compound & case & functional & remark & ¹⁷O quadrupolar coupling constant C_Q [MHz] & η$_Q$ \\
\hline
a-InGaZnO$_4$ (cooling rate 270 K/ps) & O atom (bonded to 2 In and 2 Zn; 3.50 Å from the defect) at an O vacancy holding one H (charge +1; as H on metal; the missing O was bonded to 1 In and 3 Zn; nearest metals Zn at 1.9 Å, Zn at 2.3 Å, In at 2.6 Å, Zn at 2.9 Å and Ga at 3.2 Å) & r²SCAN & such values missed their lab check; a learned potential made the glass; includes a lasting rearrangement of the glass & 4.85 & 0.72 \\